Simulation summary

The reaction O-Sn(NMe2)3* + OH → O-Sn(NMe2)2(NMeCH2)* + H2O (hydrogen abstraction by a radical; following O-H* + Sn(NMe2)4 → O-Sn(NMe2)3* + HNMe2; the grafted Sn is bonded to one O of the surface) on α-cristobalite SiO2(101) with 4.9 single silanols per nm² (1.63 nm² cell) was studied in transition-state theory on HSE06-D3(BJ)//r2SCAN+rVV10 (remark: not checked against measurements; depends on whether the radical takes a hydrogen bond; the products lie above the transition state; the surface has already gained unpaired spins), where its log10 of the surface reaction rate constant in s⁻¹, starting from the adsorbed state, at 100 °C equals 4.4, its log10 of the surface reaction rate constant in s⁻¹, starting from the adsorbed state, at 200 °C equals 6.0, its log10 of the surface reaction rate constant in s⁻¹, starting from the adsorbed state, at 300 °C equals 7.1 and its log10 of the surface reaction rate constant in s⁻¹, starting from the adsorbed state, at 400 °C equals 7.9.

The reaction N-H* + Hf(NEtMe)4 → N-Hf(NEtMe)3* + HNEtMe (first ligand exchange) on Si(100)-(2×1) with each dimer carrying NH2 on one atom and H on the other, NH2 always on the same side of the row (lateral cell area of 1.18 nm²) was studied in transition-state theory on HSE06-D3(BJ)//r2SCAN+rVV10 (remark: r2SCAN+rVV10 missed its lab check on barriers; crowded by its periodic images), where its log10 of the surface reaction rate constant in s⁻¹, starting from the adsorbed state, at 100 °C equals 8.9, its log10 of the surface reaction rate constant in s⁻¹, starting from the adsorbed state, at 200 °C equals 9.7, its log10 of the surface reaction rate constant in s⁻¹, starting from the adsorbed state, at 300 °C equals 10.2 and its log10 of the surface reaction rate constant in s⁻¹, starting from the adsorbed state, at 400 °C equals 10.5.

Within transition-state theory on r2SCAN+rVV10, the reaction Si2H6(g) + H* → Si2H5* + H2(g) (exchange with a surface group; the molecule's Si atom gives one of its own H atoms to the leaving group, and takes the surface's) at a surface Ge atom next to Ge on H-covered Si(001)-2×1 (2.36 nm² cell) (remark: not checked against measurements) is found to have a log10 of the surface reaction rate constant in s⁻¹, starting from the adsorbed state, at 800 °C of 4.0.

Within transition-state theory on r2SCAN+rVV10, the etch step (*N)3Si(NH2) + HF(g) + NH3(g) → (*N)3SiF + NH3(g) + NH3(g) (HF replacing NH2, with NH3 as the proton's relay) on amorphous Si3N4 surface terminated with 4.3 NH2 and 4.3 NH per nm² (reacting Si initially has N nearest neighbors at 1.72, 1.75, 1.77 and 1.77 Å and loses its bond to the one at 1.72 Å, 1.16 nm² cell) (remark: this method missed its lab check on barriers; a lower adsorbed state, with the proton already passed, may exist; a proton is already shared or passed in the adsorbed state; its edge-sharing tetrahedra may be unusually reactive; one patch of a glass that a learned potential made; one site of one small amorphous model; the surface is metastable, as it has a lower form) is found to have a log10 k (k in s⁻¹, reaction from the adsorbed state, 25 °C) of -8.1, a log10 k (k in s⁻¹, reaction from the adsorbed state, 250 °C) of 0.6 and a log10 k (k in s⁻¹, reaction from the adsorbed state, 600 °C) of 5.3.

Within transition-state theory on rev-vdW-DF2//r2SCAN+rVV10, the reaction Cl* + H* → HCl(g) (recombinative desorption) at the two atoms of one dimer (Ge-Cl and Ge-H) on otherwise bare Ge(001)-(2×1) strained −1.5% in plane (lateral cell area of 2.48 nm²) (remark: r2SCAN+rVV10 missed its lab check on barriers; the products lie above the transition state) is found to have a log10 of the rate constant in s⁻¹ at 300 °C of 1.4, a log10 of the rate constant in s⁻¹ at 400 °C of 3.1 and a log10 of the rate constant in s⁻¹ at 500 °C of 4.4.